PBEsol with a finer k-mesh on r²SCAN+rVV10 geometries run on RuAl(110)/FE-Hf0.5Zr0.5O2(001) (Pca2_1)/RuAl(110) junction at zero bias (short circuit), 8 cation planes thick, ordered alloy, CsCl-type RuAl strained to fit the film, abrupt single-domain model, polarization counted from cubic fluorite, with 1/2 O added and 1/2 H added for each outermost cation at its top interface (remark: not checked against measurements) finished: up-polarity energy with respect to down polarity = -0.19 J m-2
r²SCAN+rVV10 run on MFM capacitor of tetragonal (P4mm) PbZr0.5Ti0.5O3 (001) with its TiC(001) top and bottom electrodes shorted, 16 cation planes thick, ending in (Zr,Ti)O2 below and PbO above, ordered alloy, rock-salt TiC strained to fit the film, abrupt single-domain model (remark: not checked against measurements; the electrode is strained by up to 7.7%) finished: up-polarity energy with respect to down polarity = 0.39 J m-2
PBEsol on r²SCAN+rVV10 geometries run on shorted FeCAP made of (001)-oriented Pca21 Hf0.5Zr0.5O2 and (100)-oriented, oxygen-terminated RuO2 electrodes, 8 cation planes thick, ordered alloy, rutile RuO2 strained to fit the film, abrupt single-domain model, polarization counted from cubic fluorite, with 1/2 O removed and 1/2 N added for each outermost cation at its top interface (remark: not checked against measurements; an electrode reconstructed; an energy is sensitive to spin) finished: up-polarity energy with respect to down polarity = 0.28 J m-2
PBEsol with a finer k-mesh on r²SCAN+rVV10 geometries run on a shorted capacitor of polar (Pca21) Hf0.5Zr0.5O2 (111) between Ru(0001) electrodes, 6 cation planes thick, ordered alloy, hcp Ru strained to fit the film, abrupt single-domain model, polarization counted from cubic fluorite, with Zn in place of all the outermost cations and 1 O removed for each outermost cation at its top interface (remark: not checked against measurements) finished: up-polarity energy with respect to down polarity = -0.37 J m-2
r²SCAN+rVV10 run on shorted FeCAP made of (001)-oriented Pca21 Hf0.5Zr0.5O2 and (111)-oriented, tantalum-terminated TaN electrodes, 8 cation planes thick, ordered alloy, rock-salt TaN strained to fit the film, abrupt single-domain model, polarization counted from cubic fluorite, with 1/2 O removed and 1/2 N added for each outermost cation at its top interface (remark: not checked against measurements; an electrode reconstructed) finished: up-polarity energy with respect to down polarity = 0.82 J m-2, top-electrode voltage that equalises the energies of the two polarisation states (to first order) = -0.79 V
spin-polarized r²SCAN+rVV10 on geometries relaxed without spin run on shorted MIM capacitor with a wurtzite Al0.67Sc0.33N(0001) dielectric and Pt(111) electrodes, 8 cation planes thick, ordered alloy with zigzag chains of the rarer cation, fcc Pt strained to fit the film, abrupt single-domain model, with Nb in place of the metal of the electrode's first plane at its top interface (remark: not checked against measurements; an electrode reconstructed) finished: up-polarity energy with respect to down polarity = 2.59 J m-2